DFT results

Within LDA on r2SCAN+rVV10 geometries, a free-standing (001) film of 6 cation layers cut from polar orthorhombic (Pca21) Hf0.5Zr0.5O2 (polar axis c, Hf and Zr in alternate planes, 1×2 cell, with 2 × (OH⁻ added on the positive face and H⁺ added on the negative face), doped with 1 Ti for Hf per 53 Å² cell, dopants in the middle layers) (remark: not checked against measurements) is found to have a dissolution energy of rutile TiO₂ with displaced host cations forming monoclinic HfO₂ of 0.245 eV per Ti.
Within PBEsol on r2SCAN+rVV10 geometries, a polar o-phase (Pca21) HfO₂ (100) film with 6 layers of metal ions and vacuum on both sides (polar axis c, 1×2 cell, bare, doped with 1 Ti for Hf per 51 Å² cell, dopants in the middle layers) (remark: not checked against measurements; the doped film is only metastable) is found to have a dissolution energy of rutile TiO₂ with displaced host cations forming monoclinic HfO₂ of 0.111 eV per Ti and an absolute difference in vacuum-level step between the doped and undoped films of 0.08 eV.